Calculated properties

binary-encounter-Bethe (BEB) theory on G0W0 levels//ωB97X-D3(BJ) run on gaseous Nb(tBu)Cl4, name: (tert-butyl)tetrachloroniobium (remark: not checked against measurements) finished: electron-impact total ionization cross section (TICS) at 100 eV = 29.0 Å², electron-impact total ionization cross section (TICS) at 200 eV = 22.5 Å², electron-impact total ionization cross section (TICS) at 500 eV = 13.0 Å², electron-impact total ionization cross section (TICS) at 1000 eV = 7.80 Å²
LAK on r2SCAN geometries run on amorphous indium-zinc oxide (1:1 In:Zn), Zn atom (bonded to 4 O; 3.91 Å from the defect) at an O vacancy (charge 0; the missing O was bonded to 1 In and 2 Zn; nearest metals Zn at 1.4 Å, Zn at 1.7 Å, In at 1.9 Å, Zn at 3.4 Å and Zn at 3.5 Å) (remark: such values missed their lab check; a learned potential made the glass) finished: nuclear quadrupole coupling constant C_Q of ⁶⁷Zn = 23.1 MHz
r2SCAN+rVV10 run on α-cristobalite SiO2(101) with 4.9 single silanols per nm², etch step (*O)SiF2(CH3) + HCl(g) → *OH + SiClF2(CH3)(g) (HCl breaking the last Si-O back bond), 1.63 nm² cell (remark: not checked against measurements) finished: E_ads = E(surface + reactant) − E(surface) − E(reactant) = -0.35 eV, E(separated products) − E(separated reactants) = 0.47 eV, reaction energy before product desorption (relative to isolated reactants) = 0.10 eV, E_des of the gaseous product = 0.38 eV
hybrid DFT (HSE06) run on 4H-SiC, Mg–C defect pair (Mg_{Si}–C_{i}), 4H polytype, charge -1, spin 1/2, on the quasi-cubic site of Si, about Cs symmetry, nucleus: Si with 5 C at 1.85 to 1.95 Å, 1.95 Å from the atom with the most spin (remark: the isotropic part lacks core polarization) finished: smallest-magnitude principal value of the ²⁹Si hyperfine tensor = 31.2 MHz, ²⁹Si hyperfine parameter A_2 (principal values ordered by magnitude) = 36.2 MHz, largest-magnitude principal component of A(²⁹Si) = 39.6 MHz
binary-encounter-Bethe (BEB) theory on Hartree-Fock orbitals with an ωB97M-V threshold run on gaseous CHCl2Br, name: bromodichloromethane (remark: this method missed its lab check) finished: maximum total electron-impact ionization cross section = 11.9 Å²
harmonic transition-state theory on RPBE//rev-vdW-DF2 run on surface reaction HCN(ads) → CH(ads) + N(ads) on ScSi(010) with mixed Sc/Si termination (c < a < b) finished: base-10 logarithm of the forward reaction rate constant in s⁻¹ at 200 °C = 1.0, base-10 logarithm of the forward reaction rate constant in s⁻¹ at 300 °C = 3.0, base-10 logarithm of the forward reaction rate constant in s⁻¹ at 400 °C = 4.5, log10 of the reactive sticking probability at 300 °C = -2.4
LC-ωPBE-D3(BJ)/SMD//B3LYP-D4 run on cleavage of the Ta–O bond by aqueous H2PO4⁻ in the TaO(OH)2-OTaO(OH)2 cluster model of Ta2O5, 3 further explicit waters, etchant at 1 mol/L, a path on which the metal first binds the new group (remark: this method missed its lab check; the metal has fewer neighbors than in many solids, so may react far more easily than its film; the metal may hold too few waters; ωB97M-V's barriers on metals are below measured ones; forms with a further bridge, which can be much lower, were left out) finished: ΔG‡ at 25 °C (maximum rise in G from the reactants or any prior on- or off-path minimum) = 58.3 kJ/mol, log10 of the Eyring rate constant per bond (s⁻¹) at 25 °C and 1 M etchant = 2.6
hybrid DFT (HSE06) run on HfO2 [Pca21], Sc on Hf's site next to a vacancy of O, charge +2, spin 1/2, on the O site with 3 Hf at a mean 2.10 Å, about C1 symmetry, nucleus: O with 2 Hf at 2.06 to 2.18 Å and 1 Sc at 2.09 Å, 2.73 Å from the atom with the most spin (remark: the electron may be partly the host's own) finished: isotropic part of the ¹⁷O hyperfine tensor = -3.97 MHz, A_dip(¹⁷O) (A∥ = A_iso + 2A_dip) = -4.15 MHz, site spin magnetisation (Voronoi-cell integration) = 0.021 electrons, site-projected net spin of s character (PAW sphere) = 0.001 electrons, p-orbital spin population in the atom's PAW sphere = 0.020 electrons